DFT-r2SCAN predicts that the (102) surface of Ti4V3Mn5 (space group Amm2) has a γ_surf of 2.46 J m⁻².

DFT-r2SCAN gives monoclinic Ba4NdIr3O12(100) surface (space group No. 12) a γ_surf of 0.91 J m⁻².